DFT results

Within G0W0@r2SCAN (with r2SCAN's spin-orbit coupling added), PdCl2 [C2/m] is found to have a calculated min. direct gap (G0W0, incl. SOC) of 2.97 eV and a calculated direct QP gap minus fundamental QP gap (G_0W_0, SOC included) of 0.48 eV.

orthorhombic ZnAlSbTe [#31] was studied in G0W0@r2SCAN (with r2SCAN's spin-orbit coupling added), where its calculated min. direct gap (G0W0, incl. SOC) equals 2.25 eV and its calculated direct QP gap minus fundamental QP gap (G_0W_0, SOC included) equals 0.03 eV.

Within G0W0@r2SCAN (with r2SCAN's spin-orbit coupling added), monoclinic Bi<sub>2</sub>CdSe<sub>4</sub> [#12] is found to have a calculated min. direct gap (G0W0, incl. SOC) of 1.30 eV and a calculated direct QP gap minus fundamental QP gap (G_0W_0, SOC included) of 0.10 eV.

NaAgF4 [I4/mcm] was studied in G0W0@r2SCAN (with r2SCAN's spin-orbit coupling added), where its calculated min. direct gap (G0W0, incl. SOC) equals 5.20 eV and its calculated direct QP gap minus fundamental QP gap (G_0W_0, SOC included) equals 0.07 eV.

Within G0W0@r2SCAN (with r2SCAN's spin-orbit coupling added), PbHg2CdF6 [P4/nmm] is found to have a calculated min. direct gap (G0W0, incl. SOC) of 4.79 eV and a calculated direct QP gap minus fundamental QP gap (G_0W_0, SOC included) of 0.78 eV.

Within G0W0@r2SCAN (with r2SCAN's spin-orbit coupling added), orthorhombic AlOI [#29] is found to have a calculated min. direct gap (G0W0, incl. SOC) of 4.00 eV and a calculated direct QP gap minus fundamental QP gap (G_0W_0, SOC included) of 0.00 eV.

Within G0W0@r2SCAN (with r2SCAN's spin-orbit coupling added), rhombohedral Bi<sub>2</sub>SF<sub>4</sub> [#166] is found to have a calculated min. direct gap (G0W0, incl. SOC) of 3.11 eV and a calculated direct QP gap minus fundamental QP gap (G_0W_0, SOC included) of 0.25 eV.

rhombohedral (H<sub>3</sub>O)<sub>2</sub>LiAl<sub>3</sub>F<sub>12</sub> [#166] was studied in G0W0@r2SCAN, where its calculated min. direct gap (G0W0, incl. SOC) equals 12.98 eV and its calculated direct QP gap minus fundamental QP gap (G_0W_0, SOC included) equals 0.18 eV.

Within G0W0@r2SCAN (with r2SCAN's spin-orbit coupling added), monoclinic LiAgF<sub>4</sub> [#12] is found to have a calculated min. direct gap (G0W0, incl. SOC) of 4.54 eV and a calculated direct QP gap minus fundamental QP gap (G_0W_0, SOC included) of 0.24 eV.

La2MgZrO6 [Fm-3m] was studied in G0W0@r2SCAN (with r2SCAN's spin-orbit coupling added), where its calculated min. direct gap (G0W0, incl. SOC) equals 4.45 eV and its calculated direct QP gap minus fundamental QP gap (G_0W_0, SOC included) equals 0.00 eV.

Within G0W0@r2SCAN (with r2SCAN's spin-orbit coupling added), SrCdHf2O6 [Pmc21] is found to have a calculated min. direct gap (G0W0, incl. SOC) of 4.95 eV and a calculated direct QP gap minus fundamental QP gap (G_0W_0, SOC included) of 0.07 eV.

Within G0W0@r2SCAN (with r2SCAN's spin-orbit coupling added), monoclinic KIOF<sub>4</sub> [#8] is found to have a calculated min. direct gap (G0W0, incl. SOC) of 8.79 eV and a calculated direct QP gap minus fundamental QP gap (G_0W_0, SOC included) of 0.08 eV.

tetragonal Pb<sub>2</sub>Hg<sub>4</sub>CdF<sub>10</sub> [#139] was studied in G0W0@r2SCAN (with r2SCAN's spin-orbit coupling added), where its calculated min. direct gap (G0W0, incl. SOC) equals 4.68 eV and its calculated direct QP gap minus fundamental QP gap (G_0W_0, SOC included) equals 0.74 eV.

hexagonal K<sub>3</sub>P [#194] was studied in G0W0@r2SCAN, where its calculated min. direct gap (G0W0, incl. SOC) equals 1.10 eV and its calculated direct QP gap minus fundamental QP gap (G_0W_0, SOC included) equals 0.05 eV.

Within G0W0@r2SCAN (with r2SCAN's spin-orbit coupling added), cubic RbNbF<sub>6</sub> [#225] is found to have a calculated min. direct gap (G0W0, incl. SOC) of 10.70 eV and a calculated direct QP gap minus fundamental QP gap (G_0W_0, SOC included) of 0.00 eV.

rhombohedral TlBiF<sub>4</sub> [#166] was studied in G0W0@r2SCAN (with r2SCAN's spin-orbit coupling added), where its calculated min. direct gap (G0W0, incl. SOC) equals 5.94 eV and its calculated direct QP gap minus fundamental QP gap (G_0W_0, SOC included) equals 0.02 eV.

AlSb was studied in G0W0@r2SCAN (with r2SCAN's spin-orbit coupling added), where its calculated min. direct gap (G0W0, incl. SOC) equals 2.32 eV and its calculated direct QP gap minus fundamental QP gap (G_0W_0, SOC included) equals 0.53 eV.

Within G0W0@r2SCAN (with r2SCAN's spin-orbit coupling added), cubic RhSbS [#198] is found to have a calculated min. direct gap (G0W0, incl. SOC) of 1.72 eV and a calculated direct QP gap minus fundamental QP gap (G_0W_0, SOC included) of 0.24 eV.

Pb4Br5Cl3 [Pm] was studied in G0W0@r2SCAN (with r2SCAN's spin-orbit coupling added), where its calculated min. direct gap (G0W0, incl. SOC) equals 4.33 eV and its calculated direct QP gap minus fundamental QP gap (G_0W_0, SOC included) equals 0.06 eV.

Within G0W0@r2SCAN, orthorhombic (H<sub>3</sub>O)MgAlF<sub>6</sub> [#46] is found to have a calculated min. direct gap (G0W0, incl. SOC) of 12.70 eV and a calculated direct QP gap minus fundamental QP gap (G_0W_0, SOC included) of 0.24 eV.

Within G0W0@r2SCAN (with r2SCAN's spin-orbit coupling added), rhombohedral Ba<sub>2</sub>LaBiO<sub>6</sub> [#148] is found to have a calculated min. direct gap (G0W0, incl. SOC) of 4.65 eV and a calculated direct QP gap minus fundamental QP gap (G_0W_0, SOC included) of 0.45 eV.

Within G0W0@r2SCAN (with r2SCAN's spin-orbit coupling added), monoclinic Rb<sub>2</sub>TeSe<sub>4</sub> [#12] is found to have a calculated min. direct gap (G0W0, incl. SOC) of 2.08 eV and a calculated direct QP gap minus fundamental QP gap (G_0W_0, SOC included) of 0.13 eV.

Within G0W0@r2SCAN (with r2SCAN's spin-orbit coupling added), rhombohedral Lu<sub>3</sub>SeSF<sub>5</sub> [#160] is found to have a calculated min. direct gap (G0W0, incl. SOC) of 4.06 eV.

Within G0W0@r2SCAN (without spin-orbit coupling, for such light atoms), Li3AlS3 [C2] is found to have a calculated min. direct gap (G0W0, incl. SOC) of 6.01 eV and a calculated direct QP gap minus fundamental QP gap (G_0W_0, SOC included) of 0.20 eV.